Calculated properties

[PET-OMat-S (machine-learned potential)] ScIrGa5 (space group P4/mmm): bulk elastic modulus = 93 GPa
[HSE06] Zn6In2N (space group Fm-3m): bulk elastic modulus = 75 GPa
[PET-OMAD-S (machine-learned potential)] CdPbTe2 (space group R-3m): bulk elastic modulus = 45 GPa
[PBEsol] YIn2AlN4 (space group I-4): bulk elastic modulus = 143 GPa
[PBEsol] RuGe2 (space group I4/mcm): bulk elastic modulus = 172 GPa
[rVV10] Zn4Se2STe (space group Pm): bulk elastic modulus = 26 GPa
[r2SCAN] MgBeGe2As3P (space group P1): bulk elastic modulus = 70 GPa
[HSE06] Ti2MoAl5 (space group Pmm2): bulk elastic modulus = 131 GPa
[PBEsol] CrAlGa3 (space group R-3m): bulk elastic modulus = 99 GPa
[PBEsol] AlIn2BNP3 (space group Cm): bulk elastic modulus = 90 GPa
[SOGGA] Hg3NBr3 (space group Pm): bulk elastic modulus = 30 GPa
[LDA] Cs2K2ZnSb2 (space group R-3m): bulk elastic modulus = 16 GPa
[PET-OMat-S (machine-learned potential)] W2Rh3Zn (space group P4/mmm): bulk elastic modulus = 231 GPa
[HSE06] TiTa4 (space group R-3m): bulk elastic modulus = 184 GPa
[PBEsol] Ca6NiPd2In3 (space group Cmmm): bulk elastic modulus = 47 GPa
[MACE-MPA-0 (machine-learned potential)] YCo2BGe (space group I4mm): bulk elastic modulus = 118 GPa
[SevenNet-l3i5+D3(BJ) (machine-learned potential)] La3H2FCl6 (space group Cm): bulk elastic modulus = 32 GPa
[MACE-MPA-0 (machine-learned potential)] Y3Ni2O6 (space group I4/mmm): bulk elastic modulus = 129 GPa
[HSE06] NiRhAl3 (space group Cmcm): bulk elastic modulus = 164 GPa
[rigid-ion Morse (force field)] Mg4Zn3O7 (space group I4/mmm): bulk elastic modulus = 176 GPa
[PBEsol] Zr4V3CrGe4 (space group C2/m): bulk elastic modulus = 163 GPa
[EAM (force field)] Fe3PtPd2 (space group Cmmm): bulk elastic modulus = 177 GPa
[PET-OMAD-S+D3(BJ) (machine-learned potential)] K4HCl2Br (space group P2/m): bulk elastic modulus = 17 GPa
[MACE-MPA-0 (machine-learned potential)] TaMnIrNi (space group Pmmm): bulk elastic modulus = 217 GPa